DFT results

HfCp2Me2 adsorbed on amorphous SiO2 with 4.1 F per nm², coverage 0.69 per nm², intact; r²SCAN+rVV10 (remark: one small patch, and a learned potential made the glass; the surface is metastable, as it has a lower form); shortest non-bonded adsorbate H to surface O distance: 2.48 Å; maximum change in Hf–C bond length upon adsorption: -0.021 Å